An In atom (bonded to 7 O; 2.75 Å from the defect) at interstitial H (charge +1; as a hydroxyl; nearest metals Zn at 2.2 Å, Zn at 2.4 Å, Zn at 2.7 Å, In at 2.7 Å and In at 2.9 Å) in non-crystalline InGaZnO4 was studied in LAK on r2SCAN geometries (remark: such values missed their lab check, which had only other elements; a learned potential made the glass), where its nuclear quadrupole interaction constant C_Q(¹¹⁵In) equals -228 MHz.